First-principles data

Sc4RhPd2Ga in R-3m
functional: MACE-MPA-0 (machine-learned potential)
shear modulus (Hill average): 38.86 GPa
Young's modulus (Hill average): 102.7 GPa
elastic constant C11: 153.3 GPa
elastic constant C12: 74.18 GPa
elastic constant C13: 61.19 GPa
elastic constant C33: 164.1 GPa

Hf2SnS4Se2 in #8
functional: PET-MAD-S 1.6+D3(BJ) (machine-learned potential)
shear modulus (Hill average): 20.60 GPa
Young's modulus (Hill average): 50.82 GPa
Poisson's ratio (Hill average): 0.234

LiBa2RuO6 in #225
functional: SevenNet-0 (machine-learned potential)
shear modulus (Hill average): 39.45 GPa
Young's modulus (Hill average): 102.7 GPa
elastic constant C11: 120.7 GPa
elastic constant C12: 68.83 GPa
elastic constant C44: 52.27 GPa
Poisson's ratio (Hill average): 0.301

SnGe3CSi7 in #8
functional: PET-OMat-S (machine-learned potential)
shear modulus (Hill average): 45.54 GPa
Young's modulus (Hill average): 114.2 GPa
highest zone-centre vibration of the computed cell: 660.5 cm⁻¹
energy of mixing from SnGe4Si7 and SnC4Si7 in the Cm structure: 84.13 meV/atom
Poisson's ratio (Hill average): 0.255
Vickers hardness (empirical estimate): 6.876 GPa

BaPdInGa in #160
functional: SevenNet-l3i5 (machine-learned potential)
shear modulus (Hill average): 16.81 GPa
Young's modulus (Hill average): 45.08 GPa
elastic constant C11: 79.94 GPa
elastic constant C12: 44.90 GPa
elastic constant C13: 30.74 GPa
elastic constant C33: 60.95 GPa

Ti4Pt2Si3Ge in Amm2
functional: PET-MAD-S 1.6 (machine-learned potential)
shear modulus (Hill average): 87.40 GPa
Young's modulus (Hill average): 219.9 GPa
highest zone-centre vibration of the computed cell: 442.9 cm⁻¹
energy of mixing from Ti2PtSi2 and Ti2PtGe2 in the P4/mbm structure: 1.436 meV/atom
Poisson's ratio (Hill average): 0.258
longitudinal speed of sound in a polycrystal: 5.731 km/s

Pt4NiCu5 in #12
functional: SevenNet-l3i5 (machine-learned potential)
shear modulus (Hill average): 54.27 GPa
Young's modulus (Hill average): 147.4 GPa
Poisson's ratio (Hill average): 0.358
longitudinal speed of sound in a polycrystal: 4.124 km/s
transverse speed of sound in a polycrystal: 1.938 km/s
elastic Debye temperature: 274.1 K

HfZrMo4O16 in #5
functional: MACE-MPA-0 (machine-learned potential)
shear modulus (Hill average): 36.39 GPa
Young's modulus (Hill average): 96.93 GPa
highest zone-centre vibration of the computed cell: 1007 cm⁻¹
energy of mixing from HfMo2O8 and ZrMo2O8 in the C2/c structure: 0.188 meV/atom
Poisson's ratio (Hill average): 0.332
longitudinal speed of sound in a polycrystal: 5.373 km/s

InGa2As2Sb in #1
functional: PET-OMAD-S (machine-learned potential)
shear modulus (Hill average): 28.48 GPa
Young's modulus (Hill average): 72.68 GPa
Poisson's ratio (Hill average): 0.276
longitudinal speed of sound in a polycrystal: 4.081 km/s
transverse speed of sound in a polycrystal: 2.270 km/s
elastic Debye temperature: 253.0 K

YSc2N3 in #11
functional: PBEsol
shear modulus (Hill average): 145.0 GPa
Young's modulus (Hill average): 347.7 GPa
Poisson's ratio (Hill average): 0.199
longitudinal speed of sound in a polycrystal: 8.781 km/s
transverse speed of sound in a polycrystal: 5.381 km/s
elastic Debye temperature: 768.0 K

Sc2GaAlO6 in R-3
functional: SevenNet-0 (machine-learned potential)
shear modulus (Hill average): 80.54 GPa
Young's modulus (Hill average): 207.0 GPa
elastic constant C11: 331.2 GPa
elastic constant C12: 157.1 GPa
elastic constant C13: 76.54 GPa
elastic constant C33: 220.6 GPa

Ti4Fe in I4/m
functional: EAM (force field)
shear modulus (Hill average): 26.18 GPa
Young's modulus (Hill average): 73.12 GPa
elastic constant C11: 172.6 GPa
elastic constant C12: 63.02 GPa
elastic constant C13: 114.6 GPa
elastic constant C33: 134.3 GPa

MgFe6P4 in #187
functional: SevenNet-0 (machine-learned potential)
shear modulus (Hill average): 33.34 GPa
Young's modulus (Hill average): 92.65 GPa
elastic constant C11: 171.6 GPa
elastic constant C12: 116.3 GPa
elastic constant C13: 131.0 GPa
elastic constant C33: 155.4 GPa

MnFe3PtNi3 in #99
functional: SevenNet-0 (machine-learned potential)
shear modulus (Hill average): 58.94 GPa
Young's modulus (Hill average): 157.9 GPa
elastic constant C11: 244.0 GPa
elastic constant C12: 90.53 GPa
elastic constant C13: 144.1 GPa
elastic constant C33: 237.3 GPa

Ag2HgGeS2Te2 in #5
functional: MACE-MPA-0 (machine-learned potential)
shear modulus (Hill average): 10.98 GPa
Young's modulus (Hill average): 29.97 GPa
Poisson's ratio (Hill average): 0.365
longitudinal speed of sound in a polycrystal: 2.949 km/s
transverse speed of sound in a polycrystal: 1.361 km/s
elastic Debye temperature: 149.8 K

Mn3Si4 in #139
functional: MACE-MPA-0 (machine-learned potential)
shear modulus (Hill average): 56.17 GPa
Young's modulus (Hill average): 150.4 GPa
elastic constant C11: 234.4 GPa
elastic constant C12: 123.2 GPa
elastic constant C13: 95.09 GPa
elastic constant C33: 309.4 GPa

HgZn2S3 in R3m
functional: Stillinger-Weber (force field)
shear modulus (Hill average): 27.00 GPa
Young's modulus (Hill average): 73.32 GPa
elastic constant C11: 128.2 GPa
elastic constant C12: 66.88 GPa
elastic constant C13: 64.10 GPa
elastic constant C33: 126.7 GPa

scrutinyite (PbO2)
functional: MACE-MPA-0 (machine-learned potential)
shear modulus (Hill average): 43.04 GPa
Young's modulus (Hill average): 112.9 GPa
Poisson's ratio (Hill average): 0.312
longitudinal speed of sound in a polycrystal: 4.138 km/s
transverse speed of sound in a polycrystal: 2.163 km/s
elastic Debye temperature: 296.2 K

Zn2PBr in #122
functional: AM05
shear modulus (Hill average): 17.81 GPa
Young's modulus (Hill average): 47.34 GPa
elastic constant C11: 57.93 GPa
elastic constant C12: 38.93 GPa
elastic constant C13: 38.50 GPa
elastic constant C33: 69.74 GPa

Sc3Hf2Ti3N8 in #12
functional: SevenNet-0 (machine-learned potential)
shear modulus (Hill average): 113.7 GPa
Young's modulus (Hill average): 296.9 GPa
highest zone-centre vibration of the computed cell: 606.1 cm⁻¹
energy of mixing from Sc3Hf5N8 and Sc3Ti5N8 in the R-3m structure: -3.599 meV/atom
Poisson's ratio (Hill average): 0.306
longitudinal speed of sound in a polycrystal: 7.545 km/s

AgZn2GaS2Se2 in #8
functional: SevenNet-0 (machine-learned potential)
shear modulus (Hill average): 17.86 GPa
Young's modulus (Hill average): 48.30 GPa
Poisson's ratio (Hill average): 0.352
longitudinal speed of sound in a polycrystal: 4.048 km/s
transverse speed of sound in a polycrystal: 1.934 km/s
elastic Debye temperature: 227.5 K

In2Ga2PSb3 in R-3m
functional: PET-OMAD-S (machine-learned potential)
shear modulus (Hill average): 18.84 GPa
Young's modulus (Hill average): 50.97 GPa
elastic constant C11: 86.87 GPa
elastic constant C12: 34.55 GPa
elastic constant C13: 51.52 GPa
elastic constant C33: 70.49 GPa

SrIn2Ge2O8 in P-3
functional: MACE-MPA-0 (machine-learned potential)
shear modulus (Hill average): 20.76 GPa
Young's modulus (Hill average): 56.75 GPa
elastic constant C11: 114.6 GPa
elastic constant C12: 61.27 GPa
elastic constant C13: 48.44 GPa
elastic constant C33: 97.96 GPa

cubic CaGeO3 perovskite in #221
functional: HISS
shear modulus (Hill average): 143.8 GPa
Young's modulus (Hill average): 355.5 GPa
elastic constant C11: 388.4 GPa
elastic constant C12: 142.3 GPa
elastic constant C44: 159.7 GPa
Poisson's ratio (Hill average): 0.236
experiment: CaGeO3 (perovskite, Pnma): shear modulus = 109 GPa (isotropic aggregate)